Q: What does DFT (PBEsol) give for a Sn_Al center (next to 3 Al, 1 Hf and 12 Mn) in HfMn8Al3 (space group No. 156) (1 of 9 replaced)?
A: The density of states within about 0.4 eV of the Fermi level is 1.042 states/eV per atom, the spin polarisation near the Fermi level is 2.10 %, the net spin moment of the cell is 2.131 μB and the largest spin moment on one atom is 0.906 μB.

Task: estimate the r²SCAN+SOC result for Pd6Au5Al (space group Immm).
Answer: density of states within about 0.4 eV of the Fermi level 0.374 states/eV per atom

Task: estimate the BEEF-vdW result for a Zr_Sc center (11-fold site) in ordered Sc2Te0.5Se0.5 (space group No. 11) (1 of 16 replaced).
Answer: density of states within about 0.4 eV of the Fermi level 0.960 states/eV per atom

Task: estimate the DFT (PBEsol) result for an In_Mg center in Sr4Mg3 (space group No. 65) (1 of 12 replaced).
Answer: density of states within about 0.4 eV of the Fermi level 1.056 states/eV per atom

Task: estimate the MS1 result for a V_Si^{0} center in YPd2Si (space group No. 194) (supercell of 32 atoms).
Answer: density of states within about 0.4 eV of the Fermi level 0.497 states/eV per atom

Task: estimate the hybrid DFT (HSE06) result for a Mg_Ga^{0} center (3-fold site) in Mg2La3Ga9 (space group No. 12) (supercell of 28 atoms).
Answer: density of states within about 0.4 eV of the Fermi level 0.315 states/eV per atom

Q: What does DFT (LDA) give for CrTiHfN3 (space group No. 156) (remark: not the ground state)?
A: The density of states within about 0.4 eV of the Fermi level is 0.460 states/eV per atom, the spin polarisation near the Fermi level is 12.66 % and the largest spin moment on one atom is 2.150 μB.

Q: What does DFT (r2SCAN) give for SrMg9Pd3 (space group P-1)?
A: The density of states within about 0.4 eV of the Fermi level is 0.423 states/eV per atom.

Task: estimate the HSE12s result for MgSc2Zn (space group P4/mmm).
Answer: density of states within about 0.4 eV of the Fermi level 0.661 states/eV per atom

Q: What does OFR2 give for Ta2AlC MAX phase?
A: The density of states within about 0.4 eV of the Fermi level is 0.309 states/eV per atom.

Q: What does DFT (LDA) give for Cd2Zn4S2Te3Se (space group No. 5)?
A: The density of states within about 0.4 eV of the Fermi level is 0.041 states/eV per atom.

Q: What does DFT (PBEsol) give for a V_Ga^{0} center (5-fold site) in La2Pt4ZnGa3 (space group No. 115) (supercell of 30 atoms)?
A: The density of states within about 0.4 eV of the Fermi level is 0.599 states/eV per atom.

Task: estimate the MS-B86bl result for a V_Fe^{0} center in Fe2CoAl4 (space group No. 139) (supercell of 28 atoms) (remark: doubtful: the average over energy may be far from the value at the Fermi level itself, and can even change the other way).
Answer: density of states within about 0.4 eV of the Fermi level 0.632 states/eV per atom

Q: What does DFT (r2SCAN) give for Y2HfIrSi2 (space group P-4m2)?
A: The density of states within about 0.4 eV of the Fermi level is 0.713 states/eV per atom.

Task: estimate the optPBE-vdW result for a Sc_Y center in YPdZn (space group No. 157) (1 of 9 replaced).
Answer: density of states within about 0.4 eV of the Fermi level 0.680 states/eV per atom

Task: estimate the hybrid DFT (HSE06) result for a Mo_Ti center in Mg2TiGa (space group No. 123) (1 of 8 replaced).
Answer: density of states within about 0.4 eV of the Fermi level 0.381 states/eV per atom

Q: What does DFT (PBEsol) give for a B_i^{0} center in Cu9Zn2Ge (space group No. 123) (supercell of 48 atoms)?
A: The density of states within about 0.4 eV of the Fermi level is 0.265 states/eV per atom.

Q: What does DFT (r2SCAN) give for a neutral Ni vacancy in Ni3CuAl4 (space group Im-3m) (32-atom cell)?
A: The density of states within about 0.4 eV of the Fermi level is 0.340 states/eV per atom.

Q: What does optB88-vdW give for Te substituting for Bi in IrAgBi2O8 (space group P2/m) (1 in 4)?
A: The density of states within about 0.4 eV of the Fermi level is 0.427 states/eV per atom.

Task: estimate the DFT (r2SCAN) result for CaMnIn4Se8 (space group R3m).
Answer: density of states within about 0.4 eV of the Fermi level 0.117 states/eV per atom, spin polarisation near the Fermi level 91.48 % and largest spin moment on one atom 4.491 μB

Q: What does rev-vdW-DF2 give for MnAl12 (space group No. 204)?
A: The density of states within about 0.4 eV of the Fermi level is 0.303 states/eV per atom.

Q: What does DFT (r2SCAN) give for MgAl2Nb6C3 (space group Cm)?
A: The density of states within about 0.4 eV of the Fermi level is 0.362 states/eV per atom, the shear modulus (Hill average) is 108.9 GPa, the Young's modulus (Hill average) is 268.4 GPa, the energy of mixing from MgNb2C and AlNb2C in the R3m structure is -1.975 meV/atom, the Poisson's ratio (Hill average) is 0.233 and the longitudinal speed of sound in a polycrystal is 7.088 km/s.

Task: estimate the DFT (r2SCAN) result for ScFe6Sn6 (space group No. 191).
Answer: density of states within about 0.4 eV of the Fermi level 0.470 states/eV per atom, spin polarisation near the Fermi level -17.86 % and largest spin moment on one atom 2.680 μB

Q: What does TM give for a Ca_Sr center in infinite-layer SrCuO2 (1 of 8 replaced)?
A: The density of states within about 0.4 eV of the Fermi level is 0.187 states/eV per atom.